Computed values

Compound & Space group & System & Method & Conduction-band effective mass [m_0] & measured \\
\hline
ordered Sn₀.₂Si₀.₃Ge₀.₅ & No. 119 & - & rSCAN & 0.15 & - \\
ordered ZnS₀.₅Se₀.₅ & No. 156 & - & PBEsol & 0.13 & - \\
beta-tridymite SiO2 & P63/mmc & -1.2% biaxial strain in the (0001) plane & PBEsol & 0.60 & SiO2 (amorphous): electron mass 0.5 m_e (film, tunnelling effective mass, thermally grown thin oxide, Fowler-Nordheim tunnelling) \\
ordered Sn₀.₅Si₀.₅O₂ & No. 12 & - & PBE & 0.60 & - \\